Computed values

Calculations on an N atom (bonded to 2 C and Hf; one of 3 alike) of intact adsorbed Hf(NMe2)4 on amorphous Si3N4 (NH2: 4.3 nm⁻², NH: 4.3 nm⁻²) (surface coverage 0.86 nm⁻²) with PBEsol ΔSCF on r²SCAN+rVV10 geometries (remark: its lab check passed, but had no case like this; one small patch, and a learned potential made the glass; the surface is metastable, as it has a lower form; a bond of the surface opens) yield a core-level N 1s binding energy (from the vacuum level of the adsorbate-free surface, calibrated to one measured line) of 402.37 eV and a core-level N 1s binding-energy shift (relative to the substrate's own line) of 1.20 eV. Calculations on an N atom (in C6H17HfN2O; bonded to 2 C and Hf; one of 2 alike) of the adsorbed product of the step O-Hf(NEtMe)3* + H2O → O-Hf(NEtMe)2(OH)* + HNEtMe (earlier: Hf(NEtMe)4 binds at O-H and loses NEtMe as HNEtMe) on α-cristobalite SiO2(101) surface with 4.9 single silanol groups per nm² (surface coverage 0.61 nm⁻²) with PBEsol ΔSCF on r²SCAN+rVV10 geometries (remark: its lab check passed, but had no case like this; the product may have lower forms) yield a core-level N 1s binding energy (from the vacuum level of the adsorbate-free surface, calibrated to one measured line) of 402.90 eV.